Simulation summary

(001)-oriented polar orthorhombic Hf0.5Zr0.5O2 (space group Pca2_1) between short-circuited (110)-oriented molybdenum electrodes (8 cation layers thick, ordered cation sublattice, bcc Mo matched to the film's in-plane cell, single-domain model with abrupt interfaces, polarization taken relative to cubic fluorite, polarization pointing upward, one added H between cation layers 6 and 7 from the bottom, 1 H per 79 Å², neutral supercell, layer indices from the interface at the tail of P) was studied in r²SCAN+rVV10 (remark: not checked against measurements), where its layer-resolved defect-induced band shift vs. E_F (cation layer 1) equals -0.03 eV, its layer-resolved defect-induced band shift vs. E_F (cation layer 2) equals -0.08 eV, its layer-resolved defect-induced band shift vs. E_F (cation layer 3) equals -0.12 eV, its layer-resolved defect-induced band shift vs. E_F (cation layer 4) equals -0.17 eV, its layer-resolved defect-induced band shift vs. E_F (cation layer 5) equals -0.22 eV and its layer-resolved defect-induced band shift vs. E_F (cation layer 6) equals -0.26 eV.

Within r²SCAN+rVV10, (001)-oriented polar orthorhombic HfO2 (space group Pca2_1) between short-circuited (0001)-oriented ruthenium electrodes (8 cation planes thick, hcp Ru strained to fit the film, abrupt single-domain model, polarization counted from cubic fluorite, polarized from bottom to top, with one O moved from the film's outermost layer into the electrode at the bottom interface, one per 79 Å², neutral cell, planes counted from the interface that the polarization points away from) (remark: not checked against measurements; the electrode is strained by up to 6.4%; the moved atom left the layer that it was put in) is found to have a layer-resolved defect-induced band shift vs. E_F (cation layer 1) of -0.05 eV, a layer-resolved defect-induced band shift vs. E_F (cation layer 2) of -0.14 eV, a layer-resolved defect-induced band shift vs. E_F (cation layer 3) of -0.13 eV, a layer-resolved defect-induced band shift vs. E_F (cation layer 4) of -0.10 eV, a layer-resolved defect-induced band shift vs. E_F (cation layer 5) of -0.07 eV and a layer-resolved defect-induced band shift vs. E_F (cation layer 6) of -0.04 eV.